Task: estimate the r²SCAN result for CuTaGe (Pnma).
Answer: density of states at the Fermi energy 0.075 per eV per atom